Simulation summary

Task: estimate the PBEsol result for LaBiO4 (I41/a, No. 88) (cell parameters taken from LaSbO4) (remark: without LO-TO splitting).
Answer: ω_max(Γ) 626 cm^-1

Q: What does PBEsol give for InGaAsBi (P-4m2, No. 115) (cell parameters taken from InGaAsSb) (remark: without LO-TO splitting)?
A: The ω_max(Γ) is 231 cm^-1.

Task: estimate the r2SCAN result for CaMg3As2N6 (P1, No. 1) (remark: without LO-TO splitting).
Answer: ω_max(Γ) 867 cm^-1

Task: estimate the HSE06 result for CuAu-type MnRh (remark: without LO-TO splitting).
Answer: ω_max(Γ) 219 cm^-1